Computed values

polar o-HfO₂ with 6.25% of the cations replaced by Gd and 1.56% of the O sites left vacant as compensation, (111) film, equibiaxial strain -1%, one SQS realization (Hf₃₀Gd₂O₆₃), lowest unconstrained path found for polarization switching in 32 f.u. by HSE06 on r²SCAN+rVV10 geometries (remark: not checked against measurements) → ferroelectric switching energy barrier 33.2 meV per formula unit